- BaPt(CN)4·4H2O (C2/c, No. 15): r2SCAN+rVV10 calculated minimum direct band gap 1.36 eV, calculated band-gap energy (incl. SOC) 1.25 eV
- BaCe2NpN5 (Immm): hybrid DFT (HSE06) calculated minimum direct band gap 0.52 eV
- C14H11ClN2O (P-1, No. 2): hybrid DFT (HSE06) calculated minimum direct band gap 4.04 eV, calculated band-gap energy (incl. SOC) 4.02 eV
- Ir2(SO4)3 (R-3): hybrid DFT (HSE06) calculated minimum direct band gap 3.98 eV, calculated band-gap energy (incl. SOC) 3.84 eV, calculated E_g^dir (with SOC) 3.92 eV
- Eu4MgTi3O12 (P-1, No. 2): hybrid DFT (HSE06) calculated minimum direct band gap 0.22 eV
- Cs4Zn3F10 (Cmce, No. 64): DFT (r2SCAN) calculated minimum direct band gap 5.60 eV
- K2AsTe2 (Pnma, No. 62): r2SCAN+rVV10 calculated minimum direct band gap 1.33 eV, calculated band-gap energy (incl. SOC) 1.16 eV
- NaYbSe2 (R-3m, No. 166): hybrid DFT (HSE06) calculated minimum direct band gap 1.68 eV